crystal	case	theory	remark	result
clean NiSi(010) (Pnma setting, b the shortest axis)	In atom (bonded to 2 C, and to 2 Ni of the surface) of intact adsorbed InMe3, adsorbed at an areal density of 0.89/nm²	RPBE ΔSCF on r2SCAN+rVV10 geometries	not checked against measurements; the thin slab distorts; the surface is metastable, as it has a lower form; partly dissociated, with a bond stretched by over 18%; at best metastable, as a reacted form is lower	core-level In 3d5/2 binding-energy shift (relative to In bonded to 3 C in gaseous InMe3, after adding the adsorbate-free surface's work function) -2.04 eV
amorphous InGaZnO4 with 6.9 OH per nm²	In atom (bonded to 3 C, and to O of the surface) of intact adsorbed InEt3, coverage 0.86 per nm²	r2SCAN ΔSCF on r2SCAN+rVV10 geometries	not checked against measurements; one small patch, and a learned potential made the glass; the surface is metastable, as it has a lower form	core-level In 3d5/2 binding-energy shift (relative to In bonded to 3 C in gaseous InEt3) -1.77 eV; initial-state part of the In 3d5/2 shift (relative to In bonded to 3 C in gaseous InEt3) -0.85 eV; final-state (screening) part of the In 3d5/2 shift (relative to In bonded to 3 C in gaseous InEt3) -0.92 eV
ZnO(0001) (wurtzite, hydroxylated, 5.6 bridging OH/nm²)	In atom (in C2H6In; bonded to 2 C, and to 2 O of the surface) of reacted InMe3 (split into C2H6In (on O) and CH3 (on Zn)), adsorbed at an areal density of 0.92/nm²	HSE06 ΔSCF on r2SCAN+rVV10 geometries	not checked against measurements; the slab has an unscreened polarization field; other products may be lower	ΔBE(In 3d5/2) vs. In bonded to 3 C in InMe3(g) -3.04 eV
fluorinated bixbyite In2O3(111) surface (10.1 F/nm²)	surface In atom (bonded to 3 F and 3 O; 1.8 Å below the surface's top heavy atom)	r2SCAN ΔSCF on r2SCAN+rVV10 geometries	its lab check passed, but had no case like this; one of several forms of this termination	XPS chemical shift of In 3d5/2 from the substrate component 0.08 eV; In 3d5/2 core-level shift excluding final-state screening, relative to the same line of the substrate -0.35 eV; core-hole screening contribution to the In 3d5/2 BE shift relative to the substrate signal 0.43 eV
InP(100)-(2×2), ending in P dimers with one H each	surface In atom (bonded to 4 P; 1.6 Å below the surface's top heavy atom; one of 8 alike)	HSE06 ΔSCF on r2SCAN+rVV10 geometries	its lab check passed, but had no case like this	XPS chemical shift of In 3d5/2 from the substrate component 0.11 eV
silanol-terminated SiO2 (α-cristobalite, (101) face) with 4.9 single ≡Si–OH sites per nm²	In atom (in Cl3HHfInO2; bonded to 2 O, and to 2 O of the surface) of the adsorbed product of the step In-O-H* + HfCl4 → In-O-HfCl3* + HCl (earlier: InMe3 binds at O-H and loses Me as CH4, then H2O replaces the grafted group's Me with OH, releasing CH4 (twice)), adsorbed at an areal density of 0.61/nm²	HSE06 ΔSCF on r2SCAN+rVV10 geometries	not checked against measurements; the product may have lower forms	ΔBE(In 3d5/2) vs. In bonded to 3 C in InMe3(g) 1.04 eV
amorphous Al2O3 with 7.2 OH per nm²	In atom (bonded to 3 C, and to O of the surface) of intact adsorbed InMe3, coverage 0.90 per nm²	r2SCAN ΔSCF on r2SCAN+rVV10 geometries	not checked against measurements; one small patch, and a learned potential made the glass; the surface is metastable, as it has a lower form; at best metastable, as a reacted form is lower; a bond of the surface opens	ΔBE(In 3d5/2) vs. In bonded to 3 C in InMe3(g) -1.99 eV; initial-state part of the In 3d5/2 shift (relative to In bonded to 3 C in gaseous InMe3) -1.07 eV; final-state (screening) part of the In 3d5/2 shift (relative to In bonded to 3 C in gaseous InMe3) -0.92 eV
gaseous indium trichloride (InCl3)	In atom (bonded to 3 Cl), free gas-phase molecule	r2SCAN ΔSCF on r2SCAN+rVV10 geometries	its lab check passed, but lacked some of these elements	ΔBE(In 3d5/2) vs. In bonded to 3 C in InMe3(g) 2.80 eV; initial-state part of the In 3d5/2 shift (relative to In bonded to 3 C in gaseous InMe3) 2.69 eV; final-state (screening) part of the In 3d5/2 shift (relative to In bonded to 3 C in gaseous InMe3) 0.11 eV